harmonic transition-state theory on r²SCAN+rVV10//rev-vdW-DF2 run on reaction Rh(hfac)(CO)2* + O* → Rh(CF3C(O)CC(CF3)O)(CO)2* + OH* on Rh(111) precovered with 7.6 O per nm², 1.57 nm² cell, hfac: hexafluoroacetylacetonate (remark: the same calculation in rev-vdW-DF2 missed its lab check on clean surfaces' barriers; the layer rearranges into a higher form than its reference, and a lower one may exist; the layer has a lower arrangement that the search missed; the barrier may be too high, as the path starts above the reactants' lowest state; the search may have missed a lower arrangement of the layer; the slab's lower magnetic state isn't used; may be too fast, as any rise to the separated fragments isn't counted) finished: log10 of the forward rate constant in s⁻¹ (200 °C, per site at unit coverages) = -12.1, log10 of the forward rate constant in s⁻¹ (300 °C, per site at unit coverages) = -7.8, log10 of the forward rate constant in s⁻¹ (400 °C, per site at unit coverages) = -4.7
harmonic transition-state theory on optB88-vdW//rev-vdW-DF2 run on the reaction Ru(acac)2(CO)2* + H* → Ru(acac)(CO)2* + Hacac* on Al-terminated RuAl(100), Hacac: acetylacetone (enol), acac: acetylacetonate (remark: the same calculation in rev-vdW-DF2 missed its lab check on barriers; the barrier may be too low, as DFT didn't follow the whole path; the barrier may be far too high, as the path may not begin at the reactant's lowest pose; only an estimate, as no saddle converged) finished: log10 of the forward rate constant in s⁻¹ (200 °C, per site at unit coverages) = -5.7, log10 of the forward rate constant in s⁻¹ (300 °C, per site at unit coverages) = -2.2, log10 of the forward rate constant in s⁻¹ (400 °C, per site at unit coverages) = 0.3
harmonic transition-state theory on rev-vdW-DF2 run on reaction Ru(C6H6)(tmm)* + O* → Ru(cyclo[CCHCHCHCHCH])(tmm)* + OH* on Ru(0001) precovered with 10.1 O per nm², 1.59 nm² cell, tmm: trimethylenemethane (remark: this method missed its lab check on clean surfaces' barriers; only an estimate, as no saddle converged; may be too fast, as any rise to the separated fragments isn't counted) finished: log10 of the forward rate constant in s⁻¹ (200 °C, per site at unit coverages) = 1.3, log10 of the forward rate constant in s⁻¹ (300 °C, per site at unit coverages) = 3.4, log10 of the forward rate constant in s⁻¹ (400 °C, per site at unit coverages) = 4.8
harmonic transition-state theory on rev-vdW-DF2 run on the reaction HCHO* → CH2* + O* on Mo(110) precovered with 2.3 (EtCp) per nm², 1.75 nm² cell (remark: this method missed its lab check on clean surfaces' barriers) finished: log10 of the forward rate constant in s⁻¹ (200 °C) = 8.5, log10 of the forward rate constant in s⁻¹ (300 °C) = 9.3, log10 of the forward rate constant in s⁻¹ (400 °C) = 9.9, log10 of the backward rate constant in s⁻¹ (300 °C, per site at unit coverages) = -4.8
harmonic transition-state theory on rev-vdW-DF2 run on CHCHO* → C₂H₂* + O* on Ir(100) (remark: this method missed its lab check on barriers) finished: log10 of the forward rate constant in s⁻¹ (200 °C) = 3.9, log10 of the forward rate constant in s⁻¹ (300 °C) = 5.5, log10 of the forward rate constant in s⁻¹ (400 °C) = 6.6, log10 of the backward rate constant in s⁻¹ (300 °C, per site at unit coverages) = 1.1
harmonic transition-state theory on r²SCAN+rVV10//rev-vdW-DF2 run on bromine transfer from adsorbed MoBr₂ to the Si-terminated (101̄1) surface of hexagonal MoSi₂ to form adsorbed MoBr (remark: the same calculation in rev-vdW-DF2 missed its lab check on barriers) finished: log10 of the forward rate constant in s⁻¹ (200 °C) = 7.9, log10 of the forward rate constant in s⁻¹ (300 °C) = 8.7, log10 of the forward rate constant in s⁻¹ (400 °C) = 9.3
harmonic transition-state theory on rev-vdW-DF2 run on Al(C2H5)Cl2* → AlCl2* + C2H5* on Al-terminated Ni2Al3(10-11) (remark: this method missed its lab check on barriers) finished: log10 of the forward rate constant in s⁻¹ (200 °C) = 3.5, log10 of the forward rate constant in s⁻¹ (300 °C) = 5.0, log10 of the forward rate constant in s⁻¹ (400 °C) = 6.1, log10 of the backward rate constant in s⁻¹ (300 °C, per site at unit coverages) = 6.6, log10 of the reaction probability per collision from the gas (300 °C) = 0.0
harmonic transition-state theory on optB88-vdW//rev-vdW-DF2 run on SiH₄* → SiH₃* + H* on Ni/Si-terminated NiSi(111) with 0.6 iPr-dad per nm², 1.54 nm² cell, iPr-dad: 1,4-diisopropyl-1,4-diazabutadiene (remark: the same calculation in rev-vdW-DF2 missed its lab check on clean surfaces' barriers) finished: log10 of the forward rate constant in s⁻¹ (200 °C) = 7.4, log10 of the forward rate constant in s⁻¹ (300 °C) = 7.9, log10 of the forward rate constant in s⁻¹ (400 °C) = 8.3, log10 of the backward rate constant in s⁻¹ (300 °C, per site at unit coverages) = -1.3, log10 of the reaction probability per collision from the gas (300 °C, if the layer doesn't block it) = -2.9
harmonic transition-state theory on RPBE//rev-vdW-DF2 run on bond-breaking step that turns adsorbed CH₂CHNH₂ into adsorbed CHCHNH₂ plus hydrogen adatom on Co/Si-terminated CoSi₂(110) finished: log10 of the forward rate constant in s⁻¹ (200 °C) = 2.1, log10 of the forward rate constant in s⁻¹ (300 °C) = 4.0, log10 of the forward rate constant in s⁻¹ (400 °C) = 5.3, log10 of the backward rate constant in s⁻¹ (300 °C, per site at unit coverages) = 5.1, log10 of the reaction probability per collision from the gas (300 °C) = -9.5
harmonic transition-state theory on rev-vdW-DF2 run on reaction vtms* → Si(CH3)3* + CH2CH* on Al/Cu-terminated η2-CuAl(001) (axes b < c < a), vtms: vinyltrimethylsilane, SiC5H12 (remark: this method missed its lab check on barriers) finished: log10 of the forward rate constant in s⁻¹ (200 °C) = -4.9, log10 of the forward rate constant in s⁻¹ (300 °C) = -1.7, log10 of the forward rate constant in s⁻¹ (400 °C) = 0.5, log10 of the backward rate constant in s⁻¹ (300 °C, per site at unit coverages) = 3.7, log10 of the reaction probability per collision from the gas (300 °C) = -5.5
harmonic transition-state theory on RPBE//rev-vdW-DF2 run on the reaction Al(C2H5)2Cl* → Al(C2H5)2* + Cl* on Al-terminated NiAl(100) finished: log10 of the forward rate constant in s⁻¹ (200 °C) = 11.5, log10 of the forward rate constant in s⁻¹ (300 °C) = 11.7, log10 of the forward rate constant in s⁻¹ (400 °C) = 11.9, log10 of the backward rate constant in s⁻¹ (300 °C, per site at unit coverages) = 8.4, log10 of the reaction probability per collision from the gas (300 °C) = 0.0
harmonic transition-state theory on optB88-vdW//rev-vdW-DF2 run on CH₃C(CH₃)N(ads) → CH₃C(CH₂)N(ads) + H(ads) on Al/Cu-terminated θ-CuAl₂(101) (remark: the same calculation in rev-vdW-DF2 missed its lab check on barriers) finished: log10 of the forward rate constant in s⁻¹ (200 °C) = 3.9, log10 of the forward rate constant in s⁻¹ (300 °C) = 5.3, log10 of the forward rate constant in s⁻¹ (400 °C) = 6.3, log10 of the backward rate constant in s⁻¹ (300 °C, per site at unit coverages) = 8.5